DFT results

magnesia (MgO) in Fm-3m, Au-for-Mg substitution, charge +1, spin 1, about Oh symmetry, nucleus: Mg with 6 O at 2.07 to 2.14 Å, 3.02 Å from the atom with the most spin, mean of 12 alike / PBEsol on HSE06 geometries / ²⁵Mg NQCC: 1.60 MHz / Voronoi spin population of the atom: -0.002 electrons